First-principles data

We ran PBE0@PBE on a B1 sodium chloride(001) slab (slab thickness = 11.2 Å) and found that its calculated energy band gap is 7.13 eV. When bulk NaCl (cubic, Fm-3m) is measured, the band gap is 8.8 eV.
We ran PET-OMAD-S+D3(BJ) (machine-learned potential) on ordered Mo0.75W0.25O2 (#187) (remark: doubtful: the cell and its end members may not have kept one structure) and found that its formation energy referenced to the P63/mmc phases of WO2 and MoO2 is 0.199 meV per atom.